Calculated properties

* diamond (carbon), carbon–carbon complex (Cᵢ–Cᵢ), charge -1, spin 1/2, about C1 symmetry, nucleus: C with 3 C at 1.28 to 1.41 Å, part of the defect, 2.36 Å from the atom with the most spin: HSE06 smallest-magnitude principal value of the ¹³C hyperfine tensor 1.39 MHz, intermediate-magnitude principal value of the ¹³C hyperfine tensor 2.27 MHz, A(¹³C) principal value (largest in magnitude) 3.78 MHz, core-polarization correction to the ¹³C Fermi-contact hyperfine coupling 0.74 MHz
* 4H-carborundum, vacant carbon site (Va_C), 4H polytype, charge -1, spin 1/2, on the quasi-cubic site of C, about Cs symmetry, nucleus: C with 4 Si at 1.86 to 1.89 Å, 1.88 Å from the atom with the most spin, mean of 2 alike: HSE06 smallest-magnitude principal value of the ¹³C hyperfine tensor 4.08 MHz, intermediate-magnitude principal value of the ¹³C hyperfine tensor 4.34 MHz, A(¹³C) principal value (largest in magnitude) 9.46 MHz, core-polarization correction to the ¹³C Fermi-contact hyperfine coupling -1.20 MHz
* diamond cubic Si in Fd-3m, S on Si's site next to interstitial C, charge +1, spin 1/2, about Cs symmetry, nucleus: C with 1 S at 1.74 Å and 2 Si at 1.89 Å, part of the defect and with the most spin: HSE06 smallest-magnitude principal value of the ¹³C hyperfine tensor 20.9 MHz, intermediate-magnitude principal value of the ¹³C hyperfine tensor 21.5 MHz, A(¹³C) principal value (largest in magnitude) 180 MHz, core-polarization correction to the ¹³C Fermi-contact hyperfine coupling -63.1 MHz
* α-quartz SiO2 in P3221, B on Si's site next to C on O's site, charge -1, spin 1, about C1 symmetry, nucleus: C with 1 B at 1.59 Å and 1 Si at 1.78 Å, part of the defect and with the most spin: HSE06 smallest-magnitude principal value of the ¹³C hyperfine tensor 9.20 MHz, intermediate-magnitude principal value of the ¹³C hyperfine tensor 118 MHz, A(¹³C) principal value (largest in magnitude) 121 MHz, core-polarization correction to the ¹³C Fermi-contact hyperfine coupling -82.0 MHz
* beta-trisilicon tetranitride, boron–carbon complex (B_Si–C_N), charge -1, spin 1/2, on the N site with 3 Si at a mean 1.73 Å, about Cs symmetry, nucleus: C with 1 B at 1.64 Å and 2 Si at 1.82 Å, part of the defect and with the most spin: HSE06 smallest-magnitude principal value of the ¹³C hyperfine tensor -1.28 MHz, intermediate-magnitude principal value of the ¹³C hyperfine tensor -1.52 MHz, A(¹³C) principal value (largest in magnitude) 199 MHz, core-polarization correction to the ¹³C Fermi-contact hyperfine coupling -76.2 MHz